Simulation summary

Q: What does r²SCAN give for a Ga atom (bonded to 4 O; 3.84 Å from the defect) at an O vacancy holding two H (charge +2; as one H on metal and a hydroxyl; the missing O was bonded to 3 In and 1 Zn; nearest metals In at 1.8 Å, Zn at 2.0 Å, In at 2.4 Å, In at 2.6 Å and Ga at 3.5 Å) in am-InGaZnO4 (remark: not checked against measurements; a learned potential made the glass; includes a lasting rearrangement of the glass; without the cell's charged background, about 0.2 eV higher per unit of positive charge; with the core hole its sign may differ)?
A: The initial-state Ga 1s core-level binding energy shift relative to the Ga average in the defect-free film is 0.26 eV and the defect-induced initial-state shift in the Ga 1s binding energy of the same atom is -0.21 eV.